## rearranged form of amorphous HfO2 with F, then modified (added HF: 3.3 per nm²), recoil ejection of OH from the surface, kick along the outward normal to the group OH as a whole, which has 3 O-Hf bonds to the surface and whose O lies 3.07 Å below the highest atom, 1.19 nm² cell at 0 K
PBEsol on r²SCAN geometries results
remark: not checked against measurements; a learned potential made the glass
frozen-atom removal energy (to take neutral OH far away with every atom frozen): 6.88 eV

## reaction Rh(acac)3(g) + SiHCl3(g) + 5/2 H2(g) → RhSi(s) + 3 CH3CCH(g) + 3 CH2CO(g) + 3 HCl(g) + 3 H2O(g), acac: acetylacetonate
optB88-vdW//rev-vdW-DF2 results
remark: this method missed its lab check, putting depositions too far uphill
electronic reaction energy: 10.39 eV
reaction free energy with each gas at 1 bar (200 °C): 3.63 eV
reaction free energy with each gas at 1 bar (300 °C): 2.33 eV
reaction free energy with each gas at 1 bar (400 °C): 1.04 eV

## fluorinated TiO$_{2}$(anatase)(001), 4.7 nm⁻² terminal F, loaded with 3.1 nm⁻² HF, 1.28 nm² cell
rev-vdW-DF2//r²SCAN+rVV10 results
remark: a rebuilt layer, which a real surface needn't reach
shift of the vacuum level from the unmodified surface (against the potential deep in the slab): -0.59 eV

## amorphous In-Zn oxide (In:Zn = 2:1), In atom (bonded to 5 O; 2.48 Å from the defect) at an O vacancy (charge +2; the missing O was bonded to 3 In and 1 Zn; nearest metals In at 2.3 Å, In at 2.5 Å, In at 2.6 Å, In at 2.8 Å and Zn at 2.9 Å)
HSE06 on r²SCAN geometries results
remark: such values missed their lab check, which had only other elements; a learned potential made the glass; includes a lasting rearrangement of the glass
quadrupole coupling C_Q of ¹¹⁵In: -198 MHz